Crystal	Case	Functional	Remark	Result
melt-quenched amorphous HfAlON (28.5 at.% Hf, 10 at.% Al, 40.6 at.% O and 20.9 at.% N)	-	r2SCAN	a learned potential made the glass	static dielectric constant 21.996
melt-quenched amorphous silicon yttrium aluminum boron oxide (Y/(Si+Y+Al+B) = 0.26, Al/(Si+Y+Al+B) = 0.24, B/(Si+Y+Al+B) = 0.07)	-	r2SCAN+rVV10	a learned potential made the glass	Cahill-Pohl minimum thermal conductivity at 300 K 1.1 W/(m K); Cahill-Pohl minimum thermal conductivity at high temperature 1.3 W/(m K); longitudinal speed of sound 5.88 km/s; transverse speed of sound 3.25 km/s
melt-quenched amorphous La-Al-O (cation ratio La:Al = 89:11)	-	r2SCAN+rVV10	a learned potential made the glass	Cahill-Pohl minimum thermal conductivity at 300 K 0.72 W/(m K); Cahill-Pohl minimum thermal conductivity at high temperature 0.78 W/(m K); longitudinal speed of sound 4.56 km/s; transverse speed of sound 2.27 km/s
melt-quenched amorphous B<sub>0.9</sub>N<sub>0.1</sub>:H (30 at.% H, ρ = 1.746 g/cm³)	-	r2SCAN with HSE06's shift	a learned potential made the glass; this method failed a lab check: refractive index	refractive index at 633 nm 2.515
melt-quenched amorphous Se-Te-S-Ge (27 at.% Te, 26 at.% S and 18 at.% Ge, balance Se)	-	r2SCAN+rVV10	a learned potential made the glass	density 4.20 g/cm³
melt-quenched amorphous HfSiON (23.8 at.% Hf, 14.6 at.% Si, 30.8 at.% O and 30.8 at.% N)	-	r2SCAN+rVV10	a learned potential made the glass; this method failed its lab check; its conductivities tend to be low	Allen-Feldman thermal conductivity (100 K) 0.314 W/(m K); Allen-Feldman thermal conductivity (150 K) 0.430 W/(m K); Allen-Feldman thermal conductivity (200 K) 0.523 W/(m K); Allen-Feldman thermal conductivity (250 K) 0.596 W/(m K); Allen-Feldman thermal conductivity (400 K) 0.725 W/(m K); Allen-Feldman thermal conductivity (500 K) 0.770 W/(m K)
melt-quenched amorphous Ge-Se-Te (28 at.% Se and 25 at.% Te, balance Ge)	-	r2SCAN+rVV10	a learned potential made the glass	density 5.159 g/cm³; Young's modulus 28.976 GPa; mean coordination 2.943; mean bond length 2.604 Å; formation energy -0.047 eV/atom
amorphous Si94Zr6 oxide	-	r2SCAN+rVV10	a learned potential made the glass	Cahill-Pohl minimum thermal conductivity at 300 K 0.99 W/(m K); Cahill-Pohl minimum thermal conductivity at high temperature 1.1 W/(m K); longitudinal speed of sound 5.61 km/s; transverse speed of sound 3.39 km/s
melt-quenched amorphous aluminum silicon tantalum oxide (Si/(Al+Si+Ta) = 0.23, Ta/(Al+Si+Ta) = 0.17)	-	r2SCAN+rVV10	a learned potential made the glass	electronic dielectric constant 2.91; static dielectric constant 8.38
melt-quenched amorphous Si<sub>4</sub>N<sub>2</sub>O<sub>5</sub>	N<sub>i</sub>, mean over sites	HSE06	this method missed its lab check in oxides; a learned potential made the glass; HSE06 spreads holes too much in silica; often inside a band	vertical level above valence band (charge 0 to +1) -0.25 eV; vertical level below conduction band (charge 0 to +1) 5.78 eV
melt-quenched amorphous Al<sub>2</sub>O<sub>3</sub>	S<sub>Al</sub>	HSE06	this method missed its lab check; a learned potential made the glass; often inside a band	standard deviation over sites of the vertical level above valence band (charge +2 to +3) 0.44 eV
melt-quenched amorphous zirconium barium titanium oxide (Ba/(Zr+Ba+Ti) = 0.33, Ti/(Zr+Ba+Ti) = 0.1)	-	r2SCAN	a learned potential made the glass	static dielectric constant 18.041
a-Fe-B-Co-Si (16 at.% B, 11 at.% Co and 10 at.% Si, balance Fe)	-	r2SCAN	a learned potential made the glass	density 7.148 g/cm³; mean coordination 12.14; mean bond length 2.476 Å; formation energy -0.033 eV/atom
melt-quenched amorphous gallium tantalum hafnium oxide (Ta/(Ga+Ta+Hf) = 0.33, Hf/(Ga+Ta+Hf) = 0.28)	-	r2SCAN+rVV10	a learned potential made the glass; this method failed its lab check; its conductivities tend to be low	Allen-Feldman thermal conductivity (100 K) 0.384 W/(m K); Allen-Feldman thermal conductivity (150 K) 0.515 W/(m K); Allen-Feldman thermal conductivity (200 K) 0.612 W/(m K); Allen-Feldman thermal conductivity (250 K) 0.683 W/(m K); Allen-Feldman thermal conductivity (400 K) 0.803 W/(m K); Allen-Feldman thermal conductivity (500 K) 0.843 W/(m K)
melt-quenched amorphous Te-Ge-Se-As (24 at.% Ge, 24 at.% Se and 10 at.% As, balance Te)	-	r2SCAN+rVV10	a learned potential made the glass	mean Born charge (As) 1.05 e; mean Born charge (Ge) 2.27 e; mean Born charge (Se) -1.59 e; mean Born charge (Te) -0.57 e
melt-quenched amorphous Ge<sub>3</sub>Te<sub>2</sub>Se<sub>5</sub>	-	r2SCAN+rVV10	a learned potential made the glass	density 4.54 g/cm³
melt-quenched amorphous SiO<sub>2</sub>	S<sub>Si</sub>, mean over sites	HSE06	this method failed its lab check; a learned potential made the glass; HSE06 spreads holes too much in silica	transition level above valence band (+2/+1) 2.97 eV; transition level below conduction band (+2/+1) 4.52 eV; transition level above valence band (+1/0) 2.14 eV; transition level below conduction band (+1/0) 5.35 eV; transition level above valence band (0/-1) 5.65 eV; transition level below conduction band (0/-1) 1.85 eV
melt-quenched amorphous Se-Ge-In (8 at.% Ge and 5 at.% In, balance Se)	-	r2SCAN+rVV10	a learned potential made the glass	harmonic heat capacity (100 K) 0.223 J/(g K); harmonic heat capacity (150 K) 0.261 J/(g K); harmonic heat capacity (200 K) 0.280 J/(g K); harmonic heat capacity (250 K) 0.290 J/(g K); harmonic heat capacity (300 K) 0.296 J/(g K); harmonic heat capacity (400 K) 0.302 J/(g K)
melt-quenched amorphous W<sub>3</sub>Si<sub>2</sub>	-	r2SCAN	a learned potential made the glass; not converged	thermopower at 300 K -1.3 μV/K
amorphous Hf60Si29Al11 oxynitride with 38% N	-	r2SCAN	a learned potential made the glass	static dielectric constant 15.577
melt-quenched amorphous hafnium titanium aluminum zirconium oxide (Ti/(Hf+Ti+Al+Zr) = 0.14, Al/(Hf+Ti+Al+Zr) = 0.09, Zr/(Hf+Ti+Al+Zr) = 0.06)	-	r2SCAN+rVV10	a learned potential made the glass	Cahill-Pohl minimum thermal conductivity at 300 K 0.98 W/(m K); Cahill-Pohl minimum thermal conductivity at high temperature 1.1 W/(m K); longitudinal speed of sound 5.08 km/s; transverse speed of sound 2.68 km/s
melt-quenched amorphous IZO (Zn:In = 57:43)	-	r2SCAN+rVV10	a learned potential made the glass	mean Born charge (In) 3.18 e; mean Born charge (O) -2.13 e; mean Born charge (Zn) 2.13 e
amorphous Hf2Si2O5N2	O on N's site	HSE06	this method failed its lab check in oxides; a learned potential made the glass; the carrier often lies away from the defect	standard deviation over sites of the transition level above valence band (+1/0) 0.41 eV; standard deviation over sites of the transition level above valence band (0/-1) 0.39 eV
amorphous Si81Al19 oxide	-	HSE06	a learned potential made the glass	computed gap with tail states 6.011 eV